Simulation summary

Calculations on rhombohedral Hf1 N2 Zr1 (R-3m) (species: N2) with r2SCAN yield an energy cost of N2 loss of 7.51 eV per molecule and a first-step weight loss due to N2 release of 3.9 %.